a single W adatom on bare TiN(100) by transition-state theory on RPBE with r²SCAN+rVV10's prefactor (remark: the same calculation in r2SCAN+rVV10 missed its lab check on barriers; the program warned about an electronic state) => hopping rate per path in the easiest direction at 25 °C 140 s⁻¹, hopping rate per path in the easiest direction at 100 °C 14000 s⁻¹, hopping rate per path in the easiest direction at 250 °C 2.6e+06 s⁻¹, hopping rate per path in the easiest direction at 400 °C 4.8e+07 s⁻¹
O-precovered Ru(0001) (0.25 ML, hcp sites, 2×2), surface Ru atom (bonded to 9 Ru, and to N of the adsorbate; 1.2 Å below the adsorbate-free surface's top heavy atom) beside intact adsorbed N2O, surface coverage 0.99 nm⁻² by PBEsol ΔSCF on r²SCAN+rVV10 geometries (remark: at best metastable, as a reacted form is lower) => Ru 3d5/2 binding energy (referenced to the Fermi level, calibrated to one measured line) 279.79 eV, ΔBE(Ru 3d5/2) vs. the substrate peak -0.21 eV
gaseous V(O)H, name: hydridooxovanadium by B2GP-PLYP-D3(BJ)//ωB97X-D3(BJ) (remark: not checked against measurements; spin-contaminated) => ionization energy without geometry relaxation 8.99 eV
Hf_Co defect 0.1 Å beneath the Co/Si-terminated (100) surface of CoSi by BEEF-vdW on rescaled rev-vdW-DF2 geometries (remark: the same calculation in rev-vdW-DF2 missed its lab check on pure metals; the clean slab may be magnetic) => substitution energy ΔE$_{sub}$ (Hf source: solid Hf, Co sink: bulk ferromagnetic Co) 0.70 eV
4H-SiC (P63mc), Mn on Si's site, in its lowest form at each charge by DFT (r2SCAN) (remark: not checked against measurements) => relaxation volume of the defect with charge 0 2.7 Å3, formation energy sensitivity to equibiaxial tensile strain in the (001) plane for the defect with charge 0, ∂E$_{form}$/∂ε -9 meV/%, dE_f/dε (uniaxial stress ∥ [100], tensile ε > 0, q = 0) -4 meV/%
low-cristobalite SiO$_2$(101) carrying 4.9 surface-bound NH$_2$ species per nm², full inhibitor layer of butanethiol (bound by BuSH + NH2* → C4H9S* + NH3), 1.63 nm² periodic slab, molecular surface concentration 4.9 nm⁻² by r²SCAN+rVV10 (remark: the slab has a lower form; this layer may not form) => maximum pinhole diameter after loss of the most weakly bound molecule 2.6 angstrom, van der Waals surface coverage 1, largest opening diameter 0.5 angstrom, average height of each molecule's highest atom above the surface 5.1 angstrom
N at the asymmetric 52.2° grain boundary (3 -4 0)/(2 -11 10) (Σ75) in fcc Cu, lowest arrangement found, 8.34 solute atoms per nm² by RPBE (remark: not checked against measurements; the solute changed the boundary's structure; a lower structure may exist) => mean solute segregation energy relative to the most stable bulk Cu site (negative for binding) -0.87 eV
an adlayer of atomic O on Si-terminated ZrSi2(021) (axes c < a < b), 0.92 nm² cell by optB88-vdW//rev-vdW-DF2 (remark: not checked against measurements; the surface itself rearranges; lies above a mixture of thinner and denser layers in rev-vdW-DF2) => average formation energy per adsorbed species at 6.6 per square nanometre, relative to O$_2$ in the gas phase -3.87 eV, average formation energy per adsorbed species at 8.7 per square nanometre, relative to O$_2$ in the gas phase -3.80 eV, average formation energy per adsorbed species at 10.9 per square nanometre, relative to O$_2$ in the gas phase -3.83 eV, average formation energy per adsorbed species at 13.1 per square nanometre, relative to O$_2$ in the gas phase -3.87 eV